| Compound | Symmetry | System | Method | Remark | Result |
|---|---|---|---|---|---|
| GaP | - | point defect Ru$_{i}$ | r²SCAN | - | Q$_{Bader}$(Ru), q = +2 0.18 e; Q$_{Bader}$(Ru), q = +1 0.09 e; Q$_{Bader}$(Ru), q = 0 0.00 e; Q$_{Bader}$(Ru), q = -2 -0.42 e |
| GaAs | - | point defect Ru$_{Ga}$ | r²SCAN | - | Q$_{Bader}$(Ru), q = +1 0.15 e; Q$_{Bader}$(Ru), q = 0 0.11 e |
| B-Ta$_{2}$O$_{5}$ | - | point defect Ru$_{i}$ | r²SCAN | - | Q$_{Bader}$(Ru), q = +6 2.25 e; Q$_{Bader}$(Ru), q = +5 2.13 e; Q$_{Bader}$(Ru), q = +4 1.85 e; Q$_{Bader}$(Ru), q = +3 1.54 e; Q$_{Bader}$(Ru), q = +2 1.22 e; Q$_{Bader}$(Ru), q = 0 0.68 e |
| trigonal LiNbO$_{3}$ | - | point defect Ru$_{Nb}$ | r²SCAN | - | Q$_{Bader}$(Ru), q = -3 1.49 e |
| anatase TiO$_{2}$ | I4$_{1}$/amd | point defect Ru$_{i}$ | r²SCAN | - | Q$_{Bader}$(Ru), q = +6 2.33 e; Q$_{Bader}$(Ru), q = +3 1.51 e; Q$_{Bader}$(Ru), q = +2 1.23 e; Q$_{Bader}$(Ru), q = 0 0.59 e |
| 1T-HfS$_{2}$ | - | point defect Ru$_{Hf}$ | r2SCAN+rVV10 | - | Q$_{Bader}$(Ru), q = +1 1.08 e; Q$_{Bader}$(Ru), q = 0 1.00 e; Q$_{Bader}$(Ru), q = -1 0.85 e; Q$_{Bader}$(Ru), q = -2 0.66 e |
| Ru(0001) with a single adatom | - | added Ru atom (originally bonded to 3 Ru) carrying 3 acac, periodic surface cell, 1.57 nm² in area | r2SCAN+rVV10 | crowded by its periodic images; its electronic state is in doubt | QTAIM charge of the Ru atom 0.94 e; combined Bader charge of the ligands -2.45 e; outward displacement of the Ru atom 0.44 Å; shortest ruthenium–surface bond length 2.44 Å; no. of Ru-surface bonds left 3 |
| BN | F-43m | point defect Ru$_{B}$ | r²SCAN | - | Q$_{Bader}$(Ru), q = +2 1.49 e; Q$_{Bader}$(Ru), q = +1 1.26 e; Q$_{Bader}$(Ru), q = 0 1.06 e; Q$_{Bader}$(Ru), q = -1 0.83 e; Q$_{Bader}$(Ru), q = -2 0.60 e |
| cubic SrTiO$_{3}$ | Pm-3m | point defect Ru$_{Ti}$ | r²SCAN | - | Q$_{Bader}$(Ru), q = +4 2.44 e; Q$_{Bader}$(Ru), q = +3 2.36 e; Q$_{Bader}$(Ru), q = +2 2.27 e; Q$_{Bader}$(Ru), q = +1 2.14 e; Q$_{Bader}$(Ru), q = 0 1.90 e; Q$_{Bader}$(Ru), q = -1 1.66 e |
| rutile SnO$_{2}$ | P4$_{2}$/mnm | point defect Ru$_{Sn}$ | r²SCAN | - | Q$_{Bader}$(Ru), q = +1 2.22 e; Q$_{Bader}$(Ru), q = 0 1.95 e |
| GaN | - | point defect Ru$_{i}$ | r²SCAN | - | Q$_{Bader}$(Ru), q = +3 0.91 e; Q$_{Bader}$(Ru), q = +2 0.64 e; Q$_{Bader}$(Ru), q = -1 -0.21 e |
| zinc-blende CdS | F-43m | point defect Ru$_{i}$ | r²SCAN | - | Q$_{Bader}$(Ru), q = +3 0.87 e; Q$_{Bader}$(Ru), q = +2 0.67 e; Q$_{Bader}$(Ru), q = +1 0.41 e; Q$_{Bader}$(Ru), q = 0 0.16 e |
| ScAl7N8 | Cm | Ru on Sc's site, an ordered alloy | r²SCAN | this charge state isn't settled | Q$_{Bader}$(Ru), q = -1 0.78 e |
| 2H-WS$_{2}$ | P6$_{3}$/mmc | point defect Ru$_{W}$ | r2SCAN+rVV10 | - | Q$_{Bader}$(Ru), q = +1 0.63 e; Q$_{Bader}$(Ru), q = 0 0.59 e; Q$_{Bader}$(Ru), q = -1 0.60 e |
| InAs | - | point defect Ru$_{In}$ | r2SCAN+rVV10 | - | Q$_{Bader}$(Ru), q = +1 0.16 e |
| alpha-SnO | P4/nmm | point defect Ru$_{Sn}$ | r2SCAN+rVV10 | - | Q$_{Bader}$(Ru), q = 0 1.01 e |